Computed values

1. C8H18F6O6P2S2 (No. 166): r²SCAN+rVV10 avg. Bader charge (C) -0.16 e, avg. Bader charge (H) 0.13 e, avg. Bader charge (P) 2.19 e, avg. Bader charge (O) -1.40 e, avg. Bader charge (S) 3.51 e, avg. Bader charge (F) -0.68 e
2. CdBiO2Br (No. 11): r²SCAN+rVV10 avg. Bader charge (Bi) 1.84 e, avg. Bader charge (Cd) 1.26 e, avg. Bader charge (O) -1.23 e, avg. Bader charge (Br) -0.65 e
3. V3La2Si4 (No. 14): r2SCAN avg. Bader charge (La) 1.26 e, avg. Bader charge (V) 0.84 e, avg. Bader charge (Si) -1.26 e
4. 3R-InAgO2: r2SCAN avg. Bader charge (Ag) 0.51 e, avg. Bader charge (In) 1.95 e, avg. Bader charge (O) -1.23 e
5. CrVP2O8F2 (No. 2): r²SCAN+U avg. Bader charge (Cr) 2.05 e, avg. Bader charge (V) 2.52 e, avg. Bader charge (P) 3.90 e, avg. Bader charge (O) -1.38 e, avg. Bader charge (F) -0.66 e
6. KCsAsP2 (No. 69): r²SCAN+rVV10 avg. Bader charge (Cs) 0.74 e, avg. Bader charge (K) 0.79 e, avg. Bader charge (As) -0.38 e, avg. Bader charge (P) -0.57 e
7. K4Ce3InSe8 (R-3m): r²SCAN+rVV10 avg. Bader charge (K) 0.80 e, avg. Bader charge (Ce) 1.82 e, avg. Bader charge (In) 1.22 e, avg. Bader charge (Se) -1.23 e
8. ZnAu3Ti2 (No. 164): r2SCAN avg. Bader charge (Ti) 1.44 e, avg. Bader charge (Au) -1.12 e, avg. Bader charge (Zn) 0.49 e
9. C15H12ClN5O (No. 4): r²SCAN+rVV10 avg. Bader charge (C) 0.22 e, avg. Bader charge (H) 0.12 e, avg. Bader charge (O) -1.25 e, avg. Bader charge (N) -0.66 e, avg. Bader charge (Cl) -0.25 e
10. AlAtBr6 (No. 4): r²SCAN+rVV10 avg. Bader charge (Al) 2.35 e, avg. Bader charge (At) 1.02 e, avg. Bader charge (Br) -0.56 e
11. Sc6AuSe5 (No. 12): r2SCAN avg. Bader charge (Au) -2.26 e, avg. Bader charge (Sc) 1.62 e, avg. Bader charge (Se) -1.50 e
12. InZnSr3 (No. 63): r2SCAN avg. Bader charge (Sr) 1.13 e, avg. Bader charge (Zn) -1.42 e, avg. Bader charge (In) -1.97 e